SrCa4Mg (space group P4/mmm), (101) surface, 11.6 Å film by r2SCAN meta-GGA → work function Φ 2.8 eV
MgNbCo2 (space group Fm-3m), (110) surface, 8.4 Å film by r²SCAN+rVV10 → magnetization M 0.4 μB per atom
CdHg2Se2Te (space group Cmc21), (100) facet, t_film = 13.2 Å by r2SCAN meta-GGA → IP 5.5 eV
BaO4 (space group C2/c), (100) facet, t_film = 4.9 Å by r²SCAN+rVV10 → CBM depth below vacuum 4.4 eV
Fr2SiCl6 (space group Fm-3m), neutral chlorine-site vacancy, 36 atoms per supercell, pure elements as reference by HSE06 hybrid DFT (remark: doubtful: it includes the strain energy of another functional's geometry) → formation energy E_f 2.8 eV
TiMn3Co4 (space group Im-3m) by PET-OMat-S (machine-learned potential) → Voigt–Reuss–Hill shear modulus 94.88 GPa, E_VRH 241.1 GPa, maximum zone-centre phonon frequency ω_max of the modelled cell 292.1 1/cm, enthalpy of mixing ΔH_mix from the Pm-3m end members TiCo and MnCo -60.76 meV atom⁻¹, polycrystalline Poisson's ratio ν (Hill average) 0.271, longitudinal acoustic velocity (polycrystalline average) 6.246 km s⁻¹
Ta5RhPt4 (space group P4/mmm) by r²SCAN+D3(BJ)-ATM → D(E) averaged from about 0.4 eV below to about 0.4 eV above EF 0.591 states/eV per atom
Ga2TeS (space group Cm), neutral antisite gallium on the sulfur sublattice (site 3 of 3), 36 atoms per supercell, pure elements as reference by SevenNet-l3i5+D3(BJ) (machine-learned potential) → formation energy E_f 2.1 eV
Ba2ZnAsSb (space group P21/m) by GGA-PBEsol → mean atomic volume 34 Å^3/atom
SrCa2YPt (space group P2/m), Ba substituting for Sr, 1 in 6 by HSE06 hybrid DFT → substitution energy 0.0 eV
Ta2NbWS8 (space group Pmm2), neutral antisite tungsten on the tantalum sublattice (site 2 of 2), 24 atoms per supercell, pure elements as reference by PET-OMat-S (machine-learned potential) (remark: doubtful: it includes the strain energy of another functional's geometry) → formation energy E_f 0.7 eV
TiAu2 (space group I4/mmm), magnesium replacing titanium, 11.1% Mg doping by r2SCAN meta-GGA → D(E) averaged from about 0.4 eV below to about 0.4 eV above EF 0.495 states/eV per atom, DOS spin polarization near EF 25.70 %, net μ_spin per cell 2.634 μB, largest single-site spin moment (m_max) 0.581 μB
TlPO3 (space group P21/c), neutral oxygen-site vacancy (site 3 of 3), 40 atoms per supercell, pure elements as reference by r²SCAN+rVV10 → formation energy E_f 3.9 eV
ScZr2Co (space group Pnma), (100) facet, t_film = 9.2 Å by DFT-LDA → calculated band gap 0.0 eV
Pt2Ni (space group I4/mmm), (100) surface, 4.1 Å film by N12 → calculated band gap 0.0 eV
rock-salt ScSe (space group Fm-3m), palladium replacing scandium, on 1 of 16 sublattice sites by GGA-PBEsol → D(E) averaged from about 0.4 eV below to about 0.4 eV above EF 0.567 states/eV per atom